Simulation summary

According to DFT-r2SCAN, trigonal Mn2ScO6 (space group P-31m, #162) has a ΔE_f of -2.36 eV atom⁻¹. At the DFT-r2SCAN level, tetragonal MgZrAl2 (space group P4/mmm, #123) shows a ΔE_f of -0.41 eV atom⁻¹.